{"compound": "unsupported (100) nanosheet comprising 6 cationic layers of antipolar Pbca-ZrO2", "system": "indices for (a, b, c) = (10.1, 5.3, 5.1) Å, 1 HF(ads) per 27 Å² on each side", "method": "PBEsol on r2SCAN+rVV10 geometries", "remark": "not checked against measurements", "E_surf (mean of both faces, relative to the crystal and free HF at 0 K) [J m⁻²]": 0.44, "excess energy over the bulk monoclinic (P21/c) polymorph and free HF molecules at 0 K [meV per cation]": 164.0, "total energy of the corresponding bulk phase relative to the bulk m-phase (P21/c) [meV per cation]": 41.0, "E_ads per HF on the clean slab (negative if exothermic) [eV]": -2.145}
{"compound": "unsupported (201) nanosheet comprising 5 cationic layers of antipolar Pbca-HfO2", "system": "indexing cell: 10.0 × 5.2 × 5.0 Å, adsorbates: none", "method": "LDA on r2SCAN+rVV10 geometries", "remark": "not checked against measurements; it may have no barrier to the lower form; only metastable", "E_surf (mean of both faces) [J m⁻²]": 1.85, "energy measured from that of the bulk P21/c monoclinic structure [meV per cation]": 882.9, "abs. face-to-face vacuum-level offset [eV]": 0.28}
{"compound": "t-Hf0.5Zr0.5O2 (001) slab in vacuum (P42/nmc, 6 cation layers)", "system": "Miller indices referred to a 3.6 × 3.6 × 5.2 Å cell, alternating Hf and Zr planes, clean surface", "method": "LDA on r2SCAN+rVV10 geometries", "remark": "not checked against measurements", "E_surf (mean of both faces) [J m⁻²]": 1.70, "energy measured from that of the bulk P21/c monoclinic structure [meV per cation]": 538.8, "total energy of the corresponding bulk phase relative to the bulk m-phase (P21/c) [meV per cation]": 84.5, "abs. face-to-face vacuum-level offset [eV]": 0.00}